compound; symmetry; system; functional; result
monoclinic IrSnTe4; C2/m; +3% [001] uniaxial strain; PET-OMAD-S (machine-learned potential); "strain energy per atom 4.201 meV/atom; axial stress under uniaxial loading (tensile positive) 1.782 GPa"
orthorhombic ordered GaP0.25As0.25Sb0.5; Pmm2; under uniaxial strain of +1.5% in the [010] direction, other dimensions fixed; LDA; "strain energy per atom 1.799 meV/atom; axial stress under uniaxial loading (tensile positive) 1.690 GPa"
HfZr4S3Se7; P3m1; +1% uniaxial strain along [11-20]; rVV10; "strain energy per atom 0.817 meV/atom; axial stress under uniaxial loading (tensile positive) 1.037 GPa"
CdZnS2; P-4m2; +0.8% uniaxial strain along [001]; r2SCAN; "strain energy per atom 0.173 meV/atom; axial stress under uniaxial loading (tensile positive) 0.354 GPa"
rhombohedral ordered Hg0.75Zn0.25S0.25Te0.75; R3m; under biaxial strain of -1.2% in the (11-20) plane; PBEsol; "strain energy per atom 1.900 meV/atom; avg. in-plane stress (+ = tension) -0.828 GPa"
antiperovskite Sr3PbO; -; under biaxial strain of -1% in the (110) plane; r2SCAN; "strain energy per atom 1.915 meV/atom; avg. in-plane stress (+ = tension) -1.116 GPa"
orthorhombic Au3Cu5; Cmmm; under biaxial strain of -2.4% in the (001) plane; EAM (force field); "strain energy per atom 8.319 meV/atom; avg. in-plane stress (+ = tension) -4.408 GPa"
trigonal ordered Cd0.5Hg0.25Zn0.25Te; P3m1; under +2.25% shear between [0001] and [11-20]; LDA; "strain energy per atom 0.690 meV/atom; tangential stress 0.306 GPa"